Computed values

Cr3 Si2 Ti3 in R32 was studied in WC (remark: doubtful: it includes the strain energy of another functional's geometry), where its excess enthalpy over a mechanical mixture of Pm3̄n Ti₃Si and Pm3̄n Cr₃Si equals 36.10 meV per atom.
The (001) surface of Pt3Sn2 in Pnma (8.8 Å film) was studied in DFT (PBEsol), where its WF equals 4.92 eV.
Within DFT-LDA, ordered Sr₁.₅Ca₁.₅Ga₂P₄ in C2 (remark: doubtful: it includes the strain energy of another functional's geometry) is found to have a formation energy of -0.90 eV per atom.
Within DFT (PBEsol), Ir1 Ta4 W3 in Pmmm is found to have an average DOS within approximately ±0.4 eV of the Fermi level of 0.524 states/eV per atom, an isotropic shear modulus μ (Hill approximation) of 110.9 GPa, an E_Hill of 292.9 GPa and an isotropic Poisson ratio (VRH) of 0.321.
Within DFT-LDA, substitutional Pd in gray tin (Sn) (1 in 32) is found to have an average DOS within approximately ±0.4 eV of the Fermi level of 0.263 states/eV per atom.
Within HISS, the (010) surface of Cs2SrSn2Se4 in C2/m (4.2 Å film) (remark: doubtful: the cells may differ in a second way, such as a distortion that only some of them made, so their differences needn't come from the stated change) is found to have a calculated bandgap of 1.91 eV.
Pt substituting for Ni (next to 3 Sb) in ordered LaNiSb₀.₅P₀.₅ in P6̄m2 (1 in 8) was studied in hybrid DFT (HSE06), where its average DOS within approximately ±0.4 eV of the Fermi level equals 0.341 states/eV per atom.
Within DFT (r2SCAN), Ag8 In2 Mg1(110) in C2/m (8.1 Å film) is found to have a surface energy σ of 0.99 J/m^2.